Simulation summary

ordered Hf0.5Zr0.5O2 [Pc], vacancy-vacancy pair (Va_Zr–Va_O), on the O site with 1 Hf + 2 Zr neighbours at a mean 2.11 Å, net spin 0 μB at charge -2 and 1 μB at charge -3 / HSE06 hybrid DFT (remark: such energies were too low in their lab check) / Franck-Condon photoionization energy for electron release from charge -3: 1.76 eV
α-gallium nitride, interstitial Ta, net spin 1 μB at charge +2 and 0 μB at charge +1, in a metastable form at charge +1 / HSE06 hybrid DFT (remark: the same atoms are lower as another defect; a lower electronic state was found; such energies were too low in their lab check) / Franck-Condon photoionization energy for electron release from charge +1: 0.67 eV / vertical emission energy for radiative capture of a hole by the defect in charge state +1: 2.54 eV
baddeleyite (zirconia), Ag dopant on a Zr site, net spin 0 μB at charge +1 and 1 μB at charge 0 / HSE06 hybrid DFT (remark: the same atoms are lower as another defect; the spin is unsure; one charge is never the lowest (negative U); the host also self-traps holes; such energies were too low in their lab check) / vertical optical transition energy for hole ionization at q = +1: 3.00 eV
cassiterite (tin dioxide), vanadium dopant on a Sn site, net spin 1 μB at charge 0 and 2 μB at charge -1 / r2SCAN meta-GGA (remark: one charge would lose its carrier to a band; such energies were too low in their lab check) / Franck-Condon photoionization energy for electron release from charge -1: 0.23 eV / vertical emission energy for radiative capture of a hole by the defect in charge state -1: 1.55 eV
monoclinic hafnium oxide [P2_1/c], W-Si pair (W_Hf–Si_Hf), net spin 1 μB at charge -1 and 2 μB at charge -2, in a metastable form at charge -1 / r2SCAN meta-GGA (remark: may be a broken-symmetry spin state; such energies were too low in their lab check) / Franck-Condon photoionization energy for electron release from charge -2: 1.74 eV
zinc-blende AlAs [F-43m], O on As's site, net spin 1 μB at charge 0 and 0 μB at charge -1 / DD-r2SCAN (remark: such values missed their lab check) / Franck-Condon photoionization energy for electron release from charge -1: 1.69 eV / vertical emission energy for radiative capture of a hole by the defect in charge state -1: 0.66 eV / vertical optical transition energy for hole ionization at q = 0: 2.30 eV
cubic yttrium oxide [Ia-3], Co dopant on an Y site, on the Y site with 6 O neighbours at a mean 2.28 Å, net spin 6 μB at charge +2 and 5 μB at charge +1, in a metastable form at charge +1 / r2SCAN meta-GGA (remark: the same atoms are lower as another defect; the spin is unsure; one charge would lose its carrier to a band; the host also self-traps holes; such energies were too low in their lab check) / vertical optical transition energy for hole ionization at q = +2: 0.90 eV
zincite (zinc oxide), Os dopant on a Zn site, net spin 2 μB at charge +2 and 3 μB at charge +1, in a metastable form at charge +2 / HSE06 hybrid DFT (remark: a lower electronic state was found; the spin is unsure; such energies were too low in their lab check) / Franck-Condon photoionization energy for electron release from charge +1: 1.65 eV / vertical emission energy for radiative capture of a hole by the defect in charge state +1: 0.89 eV
beta-silicon nitride, C dopant on a Si site, net spin 1 μB at charge -1 and 0 μB at charge -2 / r2SCAN meta-GGA (remark: one charge is never the lowest (negative U); such energies were too low in their lab check) / Franck-Condon photoionization energy for electron release from charge -2: 3.32 eV / vertical emission energy for radiative capture of a hole by the defect in charge state -2: 1.67 eV
rutile titanium dioxide [P4_2/mnm], Re dopant on a Ti site, net spin 2 μB at charge +1 and 3 μB at charge 0, in a metastable form at charge +1 / r2SCAN meta-GGA (remark: depends on the cell's size; such energies were too low in their lab check) / Franck-Condon photoionization energy for electron release from charge 0: 1.14 eV
HfSiO4 [I41/amd], Co on Hf's site, net spin 3 μB at charge -2 and 2 μB at charge -3 / r2SCAN meta-GGA (remark: such energies were too low in their lab check) / Franck-Condon photoionization energy for electron release from charge -3: 1.07 eV / vertical emission energy for radiative capture of a hole by the defect in charge state -3: 4.92 eV
magnesium oxide [Fm-3m], B dopant on a Mg site, net spin 1 μB at charge 0 and 0 μB at charge -1 / HISS (remark: a lower electronic state was found; such values missed their lab check) / Franck-Condon photoionization energy for electron release from charge -1: 3.90 eV / vertical emission energy for radiative capture of a hole by the defect in charge state -1: 3.91 eV